amorphous ZrO2 on amorphous Al2O3, O atom (bonded to 1 H at 1.01 Å, 1 Al at 1.82 Å and 1 Zr at 2.41 Å; bonded to the added H; 1.0 Å into the amorphous Al2O3 from the interface) at interstitial H (charge +1; 1.8 Å into the amorphous Al2O3 from the interface) in a stack by r2SCAN ΔSCF on HSE06 geometries (remark: atoms' shifts narrowly missed their lab check; one small model of the interface; includes this model's interface dipole) → O 1s BE shift (reference: mean peak position inside the amorphous ZrO2, defect absent) 2.24 eV
(101) facet of SiO2 in the α-cristobalite phase capped with 4.9 NH2 per nm², O atom (in O2; bonded to O; accepting an H bond from N) of reacted O3 (split into H2NO (with NH2 from the slab, with no bond to the surface) and O2 (on Si)), at a coverage of 0.61/nm² by HSE06 ΔSCF on r2SCAN+rVV10 geometries (remark: not checked against measurements; one of several forms of this termination; the surface is metastable, as it has a lower form; other products may be lower; less sure, as electrons probably drifted into a level that the hole pulls down) → ΔBE O 1s (ref. O bonded to 2 O in gas-phase O3) -10.85 eV
a-Al2O3 on a-InGaZnO4, O atom (bonded to 3 Al at 1.81 to 1.98 Å; 4.8 Å from the defect's centre; 1.0 Å into the amorphous Al2O3 from the interface) at an O vacancy (charge 0; 2.0 Å into the amorphous Al2O3 from the interface) in a stack by PBEsol ΔSCF on HSE06 geometries (remark: atoms' shifts narrowly missed their lab check; one small model of the interface; includes a wider rearrangement of the stack) → O 1s BE shift (reference: mean peak position inside the amorphous Al2O3, defect absent) 0.52 eV, ΔE_init(O 1s) relative to the mean binding energy inside defect-free a-Al2O3 0.76 eV, O 1s CLS, screening part (ref. mean line inside defect-free a-Al2O3) -0.24 eV
amorphous Ga-Zn oxide (Ga:Zn = 5:1), O atom (of those within 4 Å) whose 1s level changes most at an O vacancy (charge 0) by HSE06 ΔSCF on r2SCAN geometries (remark: not checked against measurements; a learned potential made the glass; some sites include a lasting rearrangement of the glass) → O 1s XPS binding-energy shift from the element's mean in the defect-free film (32-site average) -0.40 eV, ΔBE(O 1s) relative to the O mean in the defect-free film (min of 32 sites) -1.43 eV, Eb(O 1s, highest of 32 sites) − Eb(O 1s, defect-free film mean) 0.47 eV, O 1s ΔBE spread (1σ over 32 sites) 0.55 eV, mean O 1s core-level binding-energy shift over the 3 sites bonded to 2 Ga (relative to the O mean in the defect-free film) -1.02 eV, O 1s core-level binding energy shift relative to the O average in the defect-free film, averaged over the 14 sites bonded to 2 Ga and 1 Zn -0.30 eV
a-Al2O3 on a-InGaZn4O7, O atom (bonded to 2 Al at 1.77 to 1.90 Å and 1 Ga at 1.86 Å; 0.4 Å into the amorphous Al2O3 from the interface) in a stack by r2SCAN ΔSCF on HSE06 geometries (remark: atoms' shifts narrowly missed their lab check; one small model of the interface) → ΔBE(O 1s) vs. the amorphous Al2O3 interior mean 0.68 eV
α-Al2O3 (R-3c, rhombohedral), Hf atom occupying an Al lattice site paired with a Zn atom occupying an Al lattice site (HfAl–ZnAl), charge 0, atom: O with 2 Al at 1.84 Å, 1 Hf at 2.05 Å and 1 Zn at 2.31 Å, 2.0 Å from the defect by HSE06 ΔSCF on r2SCAN geometries (remark: such values missed their lab check) → O 1s core-level binding energy shift from the defect-free crystal -0.37 eV
Cu2O (Pn-3m), Cl on O's site next to interstitial H, charge -2, atom: O with 5 Cu at 1.86 to 2.34 Å, part of the defect by PBEsol ΔSCF on r2SCAN geometries (remark: such values missed their lab check) → O 1s core-level binding energy shift from the defect-free crystal -2.42 eV
amorphous Ga-Zn-O with Ga:Zn = 1:5, O atom (neighbours Ga at 1.90 Å (which has 4 O), Zn at 1.96 Å (4 O), Zn at 1.98 Å (4 O), Zn at 2.36 Å (5 O)), pristine, quenched model 4 by r2SCAN ΔSCF (remark: not checked against measurements; a learned potential made the glass) → O 1s chemical shift in binding energy, referenced to the average of all O sites in the defect-free film 0.37 eV
hydroxylated monoclinic ZrO2(-111) surface (4.5 bridging OH/nm²), O atom (bonded to C and Al, and to Zr of the surface) of intact adsorbed AlMe2(OiPr), at a coverage of 0.75/nm² by HSE06 ΔSCF on r2SCAN+rVV10 geometries (remark: not checked against measurements; a bond of the surface opens) → O 1s binding energy shift relative to O bonded to C and Al in gas-phase AlMe2(OiPr) -0.59 eV
amorphous In-Zn-O with In:Zn = 1:2, O atom (of a hydroxyl; neighbours Zn at 1.99 Å (which has 4 O), Zn at 2.03 Å (4 O), Zn at 2.12 Å (6 O); H at 0.986 Å; 0.99 Å from the defect) at interstitial H (charge +1; as a hydroxyl; nearest metals Zn at 2.3 Å, Zn at 2.4 Å, In at 2.5 Å, Zn at 2.5 Å and Zn at 2.6 Å) by HSE06 ΔSCF on r2SCAN geometries (remark: a learned potential made the glass; without the cell's charged background, about 0.2 eV higher per unit of positive charge) → O 1s chemical shift in binding energy, referenced to the average of all O sites in the defect-free film 1.33 eV
SiO2 on Si0.5Ge0.5(001) pseudomorphic to Si, O atom (bonded to 2 Si at 1.62 Å with an angle of 148°; 2.4 Å from the defect's centre; 5.5 Å into the amorphous SiO2 from the other interface) at an O vacancy (charge 0; 4.5 Å into the amorphous SiO2 from the interface) in a stack by r2SCAN ΔSCF on HSE06 geometries (remark: atoms' shifts narrowly missed their lab check; one small model of the interface; the alloy is an ordered stand-in) → O 1s BE shift vs. the same atom without the defect -0.11 eV
bare h-La2O3(0001), surface O atom (bonded to 3 La, and to Si of the adsorbate; 0.6 Å above the adsorbate-free surface's top heavy atom) beside intact adsorbed SiMe2(NMe2)2, at a coverage of 0.83/nm² by HSE06 ΔSCF on r2SCAN+rVV10 geometries (remark: its lab check passed, but had no case like this; the substrate's O line converged slowly; a little less sure, as it converged slowly) → ΔBE(O 1s) vs. the substrate peak 1.35 eV